Computed values

Q: What does DFT (r2SCAN) give for Y_Hf-La_Hf in ordered Hf₀.₅Zr₀.₅O₂ (Pc) (an ordered alloy) (remark: the host may rearrange around La_Hf–Y_Hf(+1))?
A: The (+1/0) donor level above the valence band is 0.01 eV.

Task: estimate the DFT (r2SCAN) result for a dilute P solute in C15 TiCo2 (Fd-3m) (remark: it replaces Co; with a chemical potential of 0.0 eV for the replaced atom).
Answer: ΔH_sol (elemental solute reference) -1.61 eV